Simulation summary

According to one-shot HSE06 on r²SCAN+rVV10 orbitals and geometries, a freestanding (100)-oriented tetragonal HfO2 (P42/nmc) thin film with a thickness of 8 cation layers (hkl in the 3.6 × 3.6 × 5.2 Å cell setting, O → 2 F substitution at a coverage of 2 per 37 Å² on each surface) (remark: this method missed its lab check; it may have no barrier to the lower form; only metastable; the k-mesh can miss a band edge) has an IP (bulk VBM, average of both sides) of 10.68 eV.

At the r²SCAN+rVV10 level, a free-standing ZrO2 slab (parent phase: polar orthorhombic Pca21, orientation: (001), cation layers: 6) (polar axis ∥ c, H2O adsorbed on both sides (4 per side per 27 Å² cell), the positive side losing 1 H⁺ per cell to the negative side) (remark: the same calculation in HSE06 missed its lab check; some molecules are loosely bound and turn easily; sensitive to the arrangement of H; the k-mesh can miss a band edge) shows an ionisation potential from the bulk valence band maximum at the positively polarised face of 6.55 eV and a bulk-based ionization potential (IP) of the negative polar face of 6.78 eV.

According to HSE06 on r²SCAN+rVV10 geometries, a free-standing (110) film of 8 cation layers cut from polar orthorhombic (Pca21) Hf0.5Zr0.5O2 (polar axis c, Hf and Zr in alternate planes, in-plane lattice relaxed, with areas as cut, bare) (remark: this method missed its lab check; the k-mesh can miss a band edge) has an IP (bulk VBM, average of both sides) of 6.91 eV.